Computed values

We ran r2SCAN on a carbon interstitial defect in InNSc2 (No. 194) and found that its Eb of one added C atom is -1.99 eV, its partial atomic volume of a single added C atom is 13.8 Å³ and its change in the cell's net magnetic moment due to a single carbon interstitial is 0.00 μB.